Calculated properties

1. a 6-atom Bi cluster on monolayer WS2, unreacted with the surface: PBEsol (remark: the same calculation in r2SCAN+rVV10 missed its lab check) energy of the heaped or upright form less the flat-lying form -2.28 eV
2. rutile SnO2 (P42/mnm), Sc on Sn's site, charge +1, spin 1, about C2v symmetry, nucleus: Sn with 6 O at 2.06 to 2.08 Å, 3.61 Å from the atom with the most spin, mean of 4 alike: r2SCAN on HSE06 geometries net spin on the atom (in its Voronoi cell) -0.001 electrons
3. w-aluminum nitride, Zn–Hf defect pair (ZnAl–HfAl), charge +1, spin 1/2, about Cs symmetry, nucleus: Al with 4 N at 1.87 to 1.90 Å, 1.9 Å from the atom with the most spin, mean of 2 alike: PBEsol on HSE06 geometries (remark: the isotropic part lacks core polarization) isotropic ²⁷Al hyperfine coupling a -15.3 MHz, axial ²⁷Al hyperfine coupling b (A∥ = a + 2b) 0.54 MHz
4. Ag substituted at the W position in non-crystalline WN, mean across local environments, one per site: PBEsol on r2SCAN geometries (remark: not checked against measurements; a learned potential made the glass; only 2 sites gave a value; sites were chosen for an easy hop of the host's atom) binding energy to a neighbouring W vacancy (positive if they attract) 0.19 eV
5. tetragonal strontium titanate (I4/mcm, No. 140), W atom occupying a Ti lattice site (WTi), overall spin moment 0 μB when the defect charge is +2, 1 μB when it is +1: DD-r2SCAN (remark: depends on the cell's size; may include a distortion of the host itself; such values missed their lab check) relaxation energy (charge +2, from the geometry of charge +1) 0.87 eV, Huang Rhys factor (charge +2, from the geometry of charge +1) 22, effective phonon energy (charge +2, along the +2/+1 configuration coordinate) 30 meV, effective phonon energy (charge +1, along the +2/+1 configuration coordinate) 27 meV, emission width at 0 K (hole capture at charge +1) 0.52 eV
6. α-quartz silica (P3₂21, No. 154), Mg–F defect pair (MgSi–FO), overall spin moment 0 μB when the defect charge is +1, 1 μB when it is 0: HSE06 (remark: it has rearranged away from the named sites; such energies were too low in their lab check) vertical emission energy if radiative (electron capture at charge +1) 1.06 eV, vertical photoionization energy (hole release from charge +1) 6.77 eV
7. SiO2 on Si3N4, Si dangling bond (backed by three N) with P in place of the Si (charge +1; spin moment 1 μB; 2.0 Å into the amorphous Si3N4 from the interface; nearest its centre are P at 0.0 Å, N at 1.6 Å and N at 1.6 Å) in a stack: PBEsol on HSE06 geometries (remark: atoms' shifts narrowly missed their lab check; one small model of the interface) initial-state Si 2p binding-energy shift caused by the defect (one atom 3.2 Å from the defect's centre) 0.99 eV, initial-state O 1s binding-energy shift caused by the defect (one atom 3.2 Å from the defect's centre) 0.53 eV, initial-state N 1s binding-energy shift caused by the defect (mean over 2 atoms 3.4 Å from the defect's centre, the lower in value of 2 sorts there) 0.69 eV, initial-state N 1s binding-energy shift caused by the defect (one atom 3.4 Å from the defect's centre, the higher in value of 2 sorts there) 0.75 eV, initial-state O 1s binding-energy shift caused by the defect (one atom 3.4 Å from the defect's centre) 0.65 eV, initial-state N 1s binding-energy shift caused by the defect (one atom 3.5 Å from the defect's centre) 0.63 eV
8. aqueous Zr-O scission with H₂O₂ as the etching species (no O-O cleavage, Zr(OH)₂F-OZr(OH)₃ cluster for ZrO₂), explicit solvation by 3 further H2O, 1 mol dm⁻³ etchant, mechanism in which the metal first coordinates the new ligand: ωB97M-V/SMD//B3LYP-D4 (remark: this method missed its lab check; includes the metal's uptake of water; the metal may hold too few waters; forms with a further bridge, which can be much lower, were left out) Gibbs energy of the reactant complex relative to the separated reactants (25 °C) -74.7 kJ/mol, Gibbs energy of the first transition state relative to the separated reactants (Zr-O forms, 25 °C) -56.2 kJ/mol, Gibbs energy of the first intermediate relative to the separated reactants (with the bond whole and a new group other than water on the metal, 25 °C) -83.8 kJ/mol, Gibbs energy of the second transition state relative to the separated reactants (H transfer, 25 °C) -69.8 kJ/mol, Gibbs energy of the third intermediate relative to the separated reactants (with the bond whole and a new group other than water on the metal, 25 °C) -100.1 kJ/mol